DFT results

V3Zn (Pm-3m, No. 221), AFM, alternating (111) planes by LDA (remark: doubtful) => magnetization M 0.0 Bohr magnetons per atom
C11H17NO3 (P1, No. 1), at a pressure of 2 GPa by PBEsol+D3(BJ) => theoretical energy band gap 4.2 eV
BaAs2Nb2O9 (I4/mmm, No. 139) by r2SCAN+D3(BJ) (remark: doubtful) => mh* (harmonic average over directions) 2.123 m_e
Cd3MgSe4 (R3m, No. 160) by PET-MAD-S 1.6 (machine-learned potential) => atomic volume 28 Å³/atom
LaCoH6 (R-3m, No. 166) by PBEsol+SOC => theoretical energy band gap 1.5 eV
Sc6ZrTiO2 (Cm, No. 8) by HSE => theoretical energy band gap 0.0 eV
Ga3Al5P7As (R3m, No. 160) by BEEF-vdW (remark: doubtful: it includes the strain energy of another functional's geometry) => formation energy -0.5 eV atom⁻¹
PoPBr (P3m1) by vdW-DF-cx => atomic volume 27 Å³/atom
MgTe (F-43m), at 1.5 GPa by WC => mh* (harmonic average over directions) 0.405 m_e
MoInO2 (R-3m, No. 166) by HSE => theoretical energy band gap 0.0 eV
Nb2Pd4InGa (Pmmm) by LDA => electronic DOS in a window of about ±0.2 eV centered on the Fermi energy 0.657 states/eV per atom
Pd2AgCu2In (P-6m2, No. 187), at the lattice parameters of Ni2AgCu2In by GGA-PBEsol => electronic DOS in a window of about ±0.2 eV centered on the Fermi energy 0.335 states/eV per atom
Co3Al2Se6 (R3, No. 146) by MACE-MPA-0 (machine-learned potential) => K0 46 GPa
Zr2TiPd2Ni2As4 (Pm, No. 6), (001) in-plane biaxial strain of -1.5% by PET-OMat-S+D3(BJ) (machine-learned potential) => atomic volume 16 Å³/atom
Pb2CdHgSe4 (I-42m, No. 121) by PET-OMAD-S (machine-learned potential) => atomic volume 33 Å³/atom
TaRu2 (P6422, No. 181) by rev-vdW-DF2 (remark: doubtful: it includes the strain energy of another functional's geometry) => formation energy -0.1 eV atom⁻¹